First-principles data

We ran r2SCAN with HSE06 band edges on a Fe<sub>Ga</sub> center in ordered Ga<sub>0.25</sub>Al<sub>0.75</sub>N (Pm, monoclinic) and found that its ZPL position for hole capture by a center of charge -1 is 3.65 eV, its Franck–Condon relaxation energy on hole trapping by the -1 charge state is 0.57 eV, its mean phonon energy E<sub>ph</sub> for capture of a hole by the -1 charge state is 83 meV, its lower bound on the electron–phonon coupling strength (Huang–Rhys S) for hole capture at defect charge -1 is 6.8, its classical hole capture barrier (q = -1) is 4.18 eV and its free-to-bound emission peak (radiative hole capture, initial q = -1) is 3.08 eV.
We ran r2SCAN+U on MgVF<sub>6</sub>(011) surface (P-1, triclinic) (F termination above 2 F, from the bulk band edges) and found that its electron affinity is 6.79 eV.